{"formula": "AuCd-type MoPt", "case": "ε_[001] = +1%, uniaxial", "xc": "PBEsol", "minimum optical phonon frequency ω_min at the Γ point (imaginary modes negative) [cm^-1]": 95.03}